First-principles data

formula	symmetry	case	method	remark	result
cubic Re3Ga	Fm-3m, cubic	-	r²SCAN	doubtful	mean Fermi speed 3.592 10⁵ m/s
tetragonal CuRh2Pt	I4/mmm, tetragonal	-	GGA-PBEsol	-	mean Fermi speed 2.814 10⁵ m/s; isotropic shear modulus μ (Hill approximation) 107.0 GPa; E_Hill 282.6 GPa; second-order elastic constant C11 356.2 GPa; second-order elastic constant C12 210.9 GPa; second-order elastic constant C13 214.1 GPa
monoclinic PtAu3	C2/m, monoclinic	+2.4% biaxial strain in the (001) plane	HISS+SOC	-	mean Fermi speed 9.499 10⁵ m/s; E_strained − E_unstrained 6.851 meV/atom; direction-averaged in-plane stress σip (positive for tension) 2.647 GPa
Pt3Al	P-6m2	-	r²SCAN	doubtful	mean Fermi speed 7.140 10⁵ m/s
tetragonal Au2AgAl	P4/mmm, tetragonal	-	optB86b-vdW	doubtful	mean Fermi speed 9.825 10⁵ m/s
tetragonal NbRhAl2	P4/mmm, tetragonal	-	rev-vdW-DF2	doubtful	mean Fermi speed 4.841 10⁵ m/s
tetragonal HfLi	P4/nmm, tetragonal	-	optPBE-vdW	doubtful	mean Fermi speed 3.615 10⁵ m/s
L10 VPt	-	-	GGA-PBEsol	-	mean Fermi speed 4.626 10⁵ m/s; isotropic shear modulus μ (Hill approximation) 157.6 GPa; E_Hill 396.2 GPa; energy difference ΔE with respect to the Pmma phase -4.28 meV/atom; Poisson's ratio (Voigt–Reuss–Hill average) 0.257; longitudinal sound velocity vl (polycrystalline) 5.695 km s⁻¹
rhombohedral MoGeO2	R-3m, rhombohedral	-1% uniaxial strain along [11-20]	HSE12s	-	mean Fermi speed 7.282 10⁵ m/s; E_strained − E_unstrained 0.887 meV/atom; uniaxial tensile stress (negative in compression) -2.145 GPa
tetragonal CaMgAg	I4mm, tetragonal	-	r²SCAN	-	mean Fermi speed 5.854 10⁵ m/s; orientationally averaged unscreened plasma frequency 5.162 eV; ħω_p,ab 5.353 eV; c-axis unscreened plasma energy 4.756 eV; product of resistivity and electron mean free path, averaged over directions 14.92 10⁻¹⁶ Ω m²; in-plane ρλ product 14.46 10⁻¹⁶ Ω m²
tetragonal MgZr3	I4/mmm, tetragonal	+1.5% biaxial strain in the (001) plane, other dimensions held	HSE06	doubtful	mean Fermi speed 2.695 10⁵ m/s
CaMgLaAg	P4mm	-	HSE06	doubtful	mean Fermi speed 3.980 10⁵ m/s
NbAu	Pmma	-	r2SCAN+SOC	doubtful	mean Fermi speed 4.270 10⁵ m/s
tetragonal TlAs	P4/nmm, tetragonal	-	LDA	-	mean Fermi speed 5.695 10⁵ m/s
tetragonal CaLaNi	I4mm, tetragonal	-	HISS+SOC	doubtful	mean Fermi speed 3.735 10⁵ m/s
BaLa	P-6m2	-	GGA-PBEsol	doubtful	mean Fermi speed 2.354 10⁵ m/s